Computed values

When CsGaSnTe3 (Cmcm) is calculated with r2SCAN+rVV10, the lightness (L*) is 64, the color coordinate a* is 3, the CIELAB yellow-blue coordinate b* is -3 and the CIE 1976 a,b chroma is 4.
We ran r²SCAN on La$_3$Ir$_2$CuIn$_3$ intermetallic (P-62m, no. 189) and found that its lightness (L*) is 78, its color coordinate a* is 4, its CIELAB yellow-blue coordinate b* is 1 and its CIE 1976 a,b chroma is 4.
We ran r²SCAN on L12 Al$_3$Tm and found that its lightness (L*) is 83, its color coordinate a* is -1, its CIELAB yellow-blue coordinate b* is -2 and its CIE 1976 a,b chroma is 2.
When TiTaFe$_4$ intermetallic (F-43m, no. 216) is calculated with r²SCAN, the lightness (L*) is 82, the color coordinate a* is -1, the CIELAB yellow-blue coordinate b* is 5 and the CIE 1976 a,b chroma is 5.
When ZrNb$_2$As (zirconium niobium arsenide) (Cmcm, no. 63) is calculated with r²SCAN, the lightness (L*) is 77, the color coordinate a* is -1, the CIELAB yellow-blue coordinate b* is 2 and the CIE 1976 a,b chroma is 3.
When Cu$_5$InSi (copper indium silicide) (P4/mmm, no. 123) is calculated with r²SCAN, the lightness (L*) is 80, the color coordinate a* is 14, the CIELAB yellow-blue coordinate b* is 6 and the CIE 1976 a,b chroma is 15.
We ran r²SCAN on LaAg$_2$Au$_2$ intermetallic (I4/mmm, no. 139) and found that its lightness (L*) is 80, its color coordinate a* is -2, its CIELAB yellow-blue coordinate b* is 12 and its CIE 1976 a,b chroma is 12.
When YbPdIn$_2$ intermetallic (Cmcm, no. 63) is calculated with r²SCAN, the lightness (L*) is 78, the color coordinate a* is 0.00, the CIELAB yellow-blue coordinate b* is -1 and the CIE 1976 a,b chroma is 1.
When Ca$_2$Pt$_4$InSn$_3$ intermetallic (P-4m2, no. 115) is calculated with r²SCAN, the lightness (L*) is 82, the color coordinate a* is -5, the CIELAB yellow-blue coordinate b* is 12 and the CIE 1976 a,b chroma is 13.
When TaMn$_4$Al intermetallic (F-43m, no. 216) is calculated with r²SCAN, the lightness (L*) is 82, the color coordinate a* is 1, the CIELAB yellow-blue coordinate b* is 2 and the CIE 1976 a,b chroma is 3.
We ran r²SCAN on YAu$_4$Bi intermetallic (P6/mmm, no. 191) and found that its lightness (L*) is 88, its color coordinate a* is -2, its CIELAB yellow-blue coordinate b* is 10 and its CIE 1976 a,b chroma is 10.
When PdAgAu$_2$ intermetallic (P4/mmm, no. 123) is calculated with r²SCAN, the lightness (L*) is 81, the color coordinate a* is 1, the CIELAB yellow-blue coordinate b* is 5 and the CIE 1976 a,b chroma is 5.
When YAg3Zn (P21/m) is calculated with r²SCAN, the lightness (L*) is 88, the color coordinate a* is -1, the CIELAB yellow-blue coordinate b* is 5 and the CIE 1976 a,b chroma is 5.
When NbRh$_3$Ga$_2$ intermetallic (P4/mmm, no. 123) is calculated with r²SCAN, the lightness (L*) is 80, the color coordinate a* is -1, the CIELAB yellow-blue coordinate b* is 6 and the CIE 1976 a,b chroma is 6.
When Sr$_2$Au$_4$Zn$_3$Al intermetallic (P-4m2, no. 115) is calculated with r²SCAN, the lightness (L*) is 87, the color coordinate a* is 0.00, the CIELAB yellow-blue coordinate b* is 3 and the CIE 1976 a,b chroma is 3.
We ran r²SCAN on CaCu$_5$In$_2$ intermetallic (Immm, no. 71) and found that its lightness (L*) is 89, its color coordinate a* is 1, its CIELAB yellow-blue coordinate b* is 12 and its CIE 1976 a,b chroma is 12.